Calculated properties

formula; symmetry; method; remark; result
BaSrV2S6; P-6m2; RPBE; doubtful: it includes the strain energy of another functional's geometry; E_f -1.40 eV atom⁻¹
ordered Hg0.5Zn0.5S; P3m1, No. 156; MACE-MPA-0 (machine-learned potential); -; min. optical phonon freq. at Γ (imag. as negative) 46.21 1/cm